Zn3O(SO4)2 [Cmcm] by HSE06 → computed electronic band gap 5.62 eV
tetragonal Pt$_{2}$CuGe [P4/mmm, tetragonal] by r2SCAN → computed electronic band gap 0.00 eV
hexagonal Mo$_{4}$ZnGaC$_{2}$ [P-6m2, hexagonal] by r2SCAN → computed electronic band gap 0.00 eV
Mg3CrN4 [Pmn21] by HSE06 → computed electronic band gap 2.91 eV
Rb2ZnPu3O12 [R-3m] by HSE06 → computed electronic band gap 2.65 eV
triclinic KCu$_{2}$TiCl$_{8}$ [P-1, triclinic] by HSE06 → computed electronic band gap 0.81 eV
trigonal NaAgInBr$_{6}$ [P312, trigonal] by HSE06 → computed electronic band gap 0.00 eV
monoclinic Rb$_{2}$LaYSe$_{4}$ [P2/m, monoclinic] by HSE06 → computed electronic band gap 2.84 eV
tetragonal Hf$_{4}$IrAs [P4/mcc, tetragonal] by r2SCAN → computed electronic band gap 0.00 eV
triclinic CuTeF$_{6}$ [P-1, triclinic] by HSE06 → computed electronic band gap 2.66 eV
Rb2ThBr2Cl4 [No. 139] by HSE06 → computed electronic band gap 5.77 eV
trigonal TlScCr$_{2}$O$_{8}$ [P-3m1, trigonal] by r2SCAN → computed electronic band gap 2.67 eV